Calculated properties

Compound & Space group & System & Method & Remark & Result \\
\hline
ZrO2(-111) (monoclinic, clean surface) & - & surface Zr atom (bonded to 6 O, and to Cl of the adsorbate; 0.8 Å below the adsorbate-free surface's top heavy atom; one of 3 alike) beside the adsorbed product of the step SiCl3* → SiCl2* + Cl* (earlier: Si2Cl6 dissociates at its bond to SiCl3; SiCl3 = trichlorosilyl), at a coverage of 0.75/nm² & HSE06 ΔSCF on r²SCAN+rVV10 geometries & its lab check passed, but had no case like this; the product may have lower forms; less sure for a transition metal in a compound & ΔBE(Zr 3d5/2) vs. the substrate peak -0.12 eV \\
4H-SiC & P63mc & Mg on Si's site next to Si on C's site, on the quasi-cubic site of C and the quasi-cubic site of Si, net spin 2 μB at charge +2 and 1 μB at charge +1, in a metastable form at charge +1 & r2SCAN & one charge is never the lowest (negative U); it has rearranged away from the named sites; such barriers missed their lab check, and real ones can be far lower & ΔE_b for e⁻ capture (Marcus), initial charge state +2 0.29 eV; classical barrier to hole trapping by the defect in charge state +1, from configuration-coordinate curves 1.19 eV; Marcus barrier for valence-band hole capture by the +1 charge state 1.28 eV \\
amorphous Ga-Zn oxide (Ga:Zn = 5:1) & - & O atom (neighbours Ga at 1.85 Å (which has 5 O), Ga at 1.87 Å (4 O), Ga at 2.02 Å (5 O); 1.45 Å from the defect) at an O vacancy (charge +2; the missing O was bonded to 3 Ga; nearest metals Ga at 1.8 Å, Ga at 2.0 Å, Ga at 2.4 Å, Ga at 3.2 Å and Ga at 3.2 Å) & r²SCAN with a full core hole & such values missed their lab check; a learned potential made the glass & oxygen K-edge absorption threshold shift ΔE relative to the same atom in the absence of the defect -0.13 eV; O K-edge XAS centroid shift vs. the same atom in the defect-free structure 0.10 eV \\
Al2O3/Si(001) stack & - & O vacancy (charge +2; 3.8 Å into the amorphous Al2O3 from the interface; nearest its centre are Al at 2.0 Å, O at 2.0 Å and O at 2.4 Å) in a stack & PBEsol on HSE06 geometries & atoms' shifts narrowly missed their lab check; one small model of the interface; includes a wider rearrangement of the stack; an unsure alignment & defect-induced ΔE_B(Al 2p) (initial state, one atom 3.1 Å from the defect center, higher of 2 distinct values there) 0.62 eV; defect-induced initial-state Al 2p CLS of a single atom at 3.4 Å from the centre of the defect 0.49 eV; defect-induced initial-state O 1s CLS of a single atom at 3.4 Å from the centre of the defect 0.00 eV; defect-induced initial-state Al 2p CLS of a single atom at 3.7 Å from the centre of the defect 0.23 eV; defect-induced initial-state Al 2p CLS of a single atom at 3.8 Å from the centre of the defect 0.83 eV \\
substitutional silicon defect (Si_C) near the SiO2-on-SiC interface (4H polytype, (1-100) plane) & - & 0.2 Å from interface 2 in a-SiO2, coordinated by 1 O and 3 Si & r2SCAN & one site in one model; shallow levels aren't counted; its depth differs with its charge & equilibrium defect charge at E_F − E_V = 0, referenced to the 4H-SiC valence band 1 e; most stable charge state when E_F lies at the CBM of 4H-SiC 0.00 e \\
isolated Pd adatom on a 1T-PtS2 monolayer & - & - & transition-state theory on HSE06//r²SCAN+rVV10 with r²SCAN+rVV10's prefactor & the same calculation in r2SCAN+rVV10 missed its lab check on barriers; only a scale, as the barrier is under 3 kT & adatom hop rate per path along the easy diffusion direction at 25 °C 5.1e+11 s⁻¹; adatom hop rate per path along the easy diffusion direction at 100 °C 5.8e+11 s⁻¹; adatom hop rate per path along the easy diffusion direction at 250 °C 6.7e+11 s⁻¹; adatom hop rate per path along the easy diffusion direction at 400 °C 7.2e+11 s⁻¹ \\
NH/TiN(111) (1 ML, bulk-continuation N sites) & - & C atom (bonded to 2 C and O) of intact adsorbed hexafluoroacetylacetone (enol), at a coverage of 1.08/nm² & RPBE ΔSCF on r²SCAN+rVV10 geometries & its lab check passed, but had no case like this; an idealized termination; a bond of the surface opens & BE(C 1s) relative to the Fermi edge with single-line experimental calibration 286.08 eV \\
single Pd adatom on the Al(111) surface & - & - & RPBE & the same calculation in r2SCAN+rVV10 missed its lab check on barriers & adatom migration barrier for hopping in the most favorable direction 0.069 eV \\
reaction AlH(CH3)2* → Al(CH3)2* + H* on Al-terminated RuAl(100) precovered with 2.5 Me-amd per nm² & - & 1.61 nm² cell, Me-amd: N,N'-dimethylacetamidinate & rev-vdW-DF2 & this method missed its lab check on clean surfaces' barriers & forward activation barrier from the adsorbed reactant 0.95 eV; reverse reaction barrier with respect to separately adsorbed products 0.39 eV; TS energy vs. gas-phase reactant -0.77 eV \\
antipolar orthorhombic (Pbca) ZrO2 with Y on 12.5% of the cation sites and compensating vacancies on 3.12% of the O sites & - & clamped to the polar phase's (111) plane at +2% biaxial strain, in its own lowest orientation, one quasi-random Zr28Y4O62 cell & r²SCAN+rVV10 & - & volume per cation 35.16 Å^3; mean in-plane stress (tensile positive) 5.5 GPa \\
reaction Rh(acac)(cod)(g) + 67/2 O3(g) → Rh(s) + 13 CO2(g) + 67/2 O2(g) + 19/2 H2O(g) & - & acac: acetylacetonate, cod: 1,5-cyclooctadiene & RPBE//rev-vdW-DF2 & this method missed its lab check, putting depositions too far uphill & electronic contribution to the reaction energy -118.09 eV; thermodynamic driving force as ΔG of reaction at 200 °C, each gas at 1 bar -132.71 eV; thermodynamic driving force as ΔG of reaction at 300 °C, each gas at 1 bar -135.86 eV; thermodynamic driving force as ΔG of reaction at 400 °C, each gas at 1 bar -138.92 eV \\
bare InP(110) following oxygen adsorption, 2.0 × 10¹⁴ cm⁻² O added & - & lateral cell area of 1.47 nm² & r²SCAN+rVV10 & a rebuilt layer, which a real surface needn't reach; from a provisional projection & avg. ICOHP (In–P back bonds, intact), before modification, surface In binding 2 added O -4.81 eV; back-bond strength as mean ICOHP after modification, intact In–P bonds of surface In bonded to 2 added O -4.54 eV \\